Calculated properties

When PtSe in P4₂/mmc is calculated with r2SCAN+D4, the shear modulus of elasticity is 24 GPa and the Young's modulus of elasticity is 68 GPa.
When the (001) surface of Cs2Sn2Te5 in C2/c is calculated with r2SCAN+rVV10, the surface formation energy is 0.22 J/m^2.